Formula & Case & Theory & Remark & Stable charge with the Fermi level at the VBM of amorphous InGa3Zn2O8 [e] & Stable charge with the Fermi level at the CBM of amorphous InGa3Zn2O8 [e] \\
\hline
zinc on the hafnium site near the interface of a-HfO$_2$ on a-InGa$_3$Zn$_2$O$_8$ & 1.0 Å from interface 1 in a-HfO$_2$, coordinated by 5 O & TASK & one site in one model; shallow levels aren't counted & 1 & -2 \\